Simulation summary

Task: estimate the DFT (PBEsol) result for Li_Pd in Sr6PdNi [P-31c] (1 in 4) (remark: doubtful).
Answer: substitution energy 1.83 eV

Task: estimate the hybrid DFT (HSE06) result for an Y2LuScO6(11-20) slab [P-6m2] (3.6 Å film).
Answer: electron affinity 1.71 eV

Task: estimate the DFT (r2SCAN) result for As_Se (next to 1 Mo and 2 Ti) in a sheet of TiMoSe4 (12.5% As).
Answer: density of states within about 0.4 eV of the Fermi level 0.614 states/eV per atom

Q: What does DFT (r2SCAN) give for Zn_Hf^0 in ordered Hf0.5Zr0.5Zn [P4/mmm] (32-atom cell, from the pure elements)?
A: The formation energy is 0.74 eV.

Q: What does r2SCAN+D4 give for V_P^0 in KBPO4F [Cc] (48-atom cell, from the pure elements) (remark: doubtful: it includes the strain energy of another functional's geometry)?
A: The formation energy is 12.33 eV.

Q: What does DFT (r2SCAN) give for In substituting for Tl in LiTl2TiCl6 [R-3] (1 in 8)?
A: The net spin moment of the cell is 4 μB.

Q: What does DFT (r2SCAN) give for V5RuGe2 [P-4m2]?
A: The density of states within about 0.4 eV of the Fermi level is 0.565 states/eV per atom.

Task: estimate the hybrid DFT (HSE06) result for a slab cut parallel to the (110) plane of BaInTaO5 (about 11 Å thick (on the ordered crystal's own axes), with Pb for the outermost Ba).
Answer: electron affinity 3.05 eV

Task: estimate the HISS result for Rb_Ba (site 2 of 2) in Ba2MnO3 [C2/c] (1 in 8) (remark: not the ground state).
Answer: calculated gap between filled and empty levels 2.569 eV, net spin moment of the cell 19 μB and largest spin moment on one atom 4.178 μB

Task: estimate the DFT (LDA) result for ordered AgTe0.5S1.5 [Cc] (remark: doubtful).
Answer: hole mass (harmonic mean over directions) 1.549 m_e

Task: estimate the PBEsol+DMFT result for Co20Al3B6 [Fm-3m].
Answer: largest lasting moment of a d shell in the paramagnet 0.567 μB and largest instantaneous moment of a d shell 1.525 μB

Q: What does DFT (PBEsol) give for Ag2CdSiSeTe3 [Cm] (remark: doubtful: the gap is so narrow that the bands may be inverted)?
A: The electron effective mass is 0.06 m_e.